## Hg₇S₅Se₂ in R3m
PBEsol results
volume: 26.3 Å³/atom

## MgNi2Al in P4/mmm
WC results
density of states within about 0.2 eV of the Fermi level: 0.537 states/eV per atom
mean Fermi velocity: 4.887 10⁵ m/s

## ordered AlP₀.₄As₀.₆ in I4̄m2, under biaxial strain of +1% in the (110) plane
PET-MAD-S 1.6 (machine-learned potential) results
volume: 22.2 Å³/atom

## CaYTiPt₂ in I4̄m2, lattice fixed to that of CaScTiPt₂
HSE06 results
theoretical band gap: 0.00 eV